Calculated properties

Calculations on trigonal SrZn₂P₂ (space group P3̄m1) with DD-r2SCANH with spin-orbit coupling yield an excess of the least direct gap over the band gap by DD-r2SCANH of 0.25 eV.